## Li6NO5I (F-43m)
r²SCAN results
E_f: -1.48 eV atom⁻¹

## InLuRbFrI6 (F-43m)
r2SCAN+D4 results
E_f: -1.61 eV atom⁻¹